crystal	symmetry	method	remark	net spin moment [μB/atom]
Cu2FeRhO4	P2/m	r2SCAN+U	-	0.00
MgMnF4	Cmmm	r2SCAN+U	the magnetic order is undecided	0.83
cubic N2 W1	Fd-3m	HSE06 hybrid DFT	-	0.00
CaICl	C2/m	rev-vdW-DF2	-	0.00
tetragonal Bi8 Ga4 Rb4 Sb4 Sn1 Zn6	I-42m	r2SCAN meta-GGA	-	0.00
tetragonal Al3 Ga3 In1	I4mm	r2SCAN meta-GGA	-	0.00
rhombohedral In7 Ir9 S24	R3	r2SCAN+rVV10	-	0.00
BiMnHfO5	Pbam	r2SCAN+U	-	0.00
tetragonal Cd5 Li6 Sb4 Sn1	I-4	r2SCAN+rVV10	-	0.00
cubic Cu1 Fe1 Ge4 Li3 Mn4 Ni3	P-43m	r2SCAN meta-GGA	-	1.15
trigonal B2 Mo1 S4	P3m1	r2SCAN+rVV10	-	0.00
Na3NdBi	P4/nmm	r2SCAN meta-GGA	4f moments left out	0.00
hexagonal Cd1 Dy1 Ga1	P6_3mc	r2SCAN meta-GGA	4f moments left out	0.00
monoclinic Al1 As4 Ga1 Hg1 Si1	Pc	HSE06 hybrid DFT	-	0.00
cubic PdSe2	-	rev-vdW-DF2	-	0.00
tetragonal Mn4 Si7	P-4c2	r2SCAN+rVV10	-	0.00
Tl4Zr3Te8	P4132	r2SCAN+rVV10	-	0.00
K2MgHgCdTe4	I222	r2SCAN+rVV10	-	0.00
rhombohedral La2 Li2 Se3	R-3m	r2SCAN+rVV10	-	0.00
tetragonal Be1 Sb2 Si1	I-42d	r2SCAN+rVV10	-	0.00
hexagonal Ni1 O3 Ra1	P6_3/mmc	r2SCAN+U	-	0.00
Ni2Cu3Be4Ga	P4/mmm	r2SCAN meta-GGA	-	0.00
orthorhombic In2 N4 Sn1 Zn1	Pmn2_1	r2SCAN+rVV10	-	0.00
HfNb2Te9	P21/m	vdW-DF-cx	-	0.00
fluorite TiO2	-	r2SCAN meta-GGA	-	0.00
SrTeO3	C2/c	r2SCANh	-	0.00
monoclinic Bi1 Cl6 Lu1	C2	DFT (PBEsol)	-	0.00
hexagonal Ni2 Sb1 Te2	P6_3/mmc	r2SCAN meta-GGA	-	0.00
PrReOsSi2	I-4m2	r2SCAN meta-GGA	4f moments left out; the magnetic order is undecided	0.06
tetragonal Co2 Mg1 P2	I4/mmm	r2SCAN meta-GGA	the magnetic order is undecided	0.00
tetragonal B2 C2 Y1	P4/mbm	r2SCAN meta-GGA	-	0.00
Mg8Ru5Os3B32	Pm	r2SCAN+rVV10	-	0.00